| Formula | System | Method | Remark | Result |
|---|---|---|---|---|
| Al<sub>2</sub>O<sub>3</sub> (amorphous, 7.2 surface OH per nm²) | surface O atom (bonded to H and Al, and to Al of the adsorbate; 0.1 Å below the adsorbate-free surface's top heavy atom) beside intact adsorbed AlMe3, θ = 0.90 nm⁻² | r2SCAN+rVV10 | one small patch, and a learned potential made the glass; the surface is metastable, as it has a lower form; at best metastable, as a reacted form is lower; a bond of the surface opens | d_O-H 0.96 Å; d_O-Al 1.80 Å; O(surface)-Al(adsorbate) bond distance 1.90 Å |
| α-cristobalite SiO2(101) with 4.9 single silanols per nm² | surface O atom (bonded to H and Si, and to Al of the adsorbate; level with the adsorbate-free surface's top heavy atom) beside the adsorbed product of the step O-AlMe(OiPr)* + H2O → O-Al(OH)(OiPr)* + CH4 (earlier: AlMe2(OiPr) monomer binds at O-H and loses Me as CH4), coverage 0.61 per nm² | r2SCAN+rVV10 | the product may have lower forms | d_O-H 0.97 Å; d_O-Si 1.68 Å; O(surface)-Al(adsorbate) bond distance 1.94 Å |
| hydroxylated monoclinic HfO2(-111), with 2.3 terminal OH and 2.3 bridging OH per nm² | surface O atom (bonded to H and Hf, and to Hf of the adsorbate; donating an H bond to Br; 0.1 Å above the adsorbate-free surface's top heavy atom) beside reacted HfBr4 (split into Br3Hf (on Hf and O) and Br (on Hf)), coverage 0.76 per nm² | r2SCAN+rVV10 | other products may be lower | d_O-H 1.00 Å; d_O-Hf 2.14 Å; O(surface)-Hf(adsorbate) bond distance 1.98 Å; H···Br distance of the donated hydrogen bond 2.11 Å |